Computed values

LAK on r²SCAN geometries run on a-InGaZnO₄ (cooling rate 3 K/ps), O atom (bonded to 2 In, 1 Ga and 1 Zn; to 1 In, 1 Ga and 1 Zn without the defect; 2.65 Å from the defect) at an O vacancy holding one H (charge -1; as H on metal; the missing O was bonded to 1 In, 1 Ga and 2 Zn; nearest metals Ga at 1.2 Å, Ga at 1.7 Å, Ga at 2.8 Å, Zn at 3.0 Å and In at 3.3 Å) (remark: such values missed their lab check; a learned potential made the glass; it may ionize in a larger cell; metals trap two of the electrons, and in HSE06 such forms are almost never as stable as charge +1) finished: nuclear quadrupole coupling constant C_Q of ¹⁷O = -2.70 MHz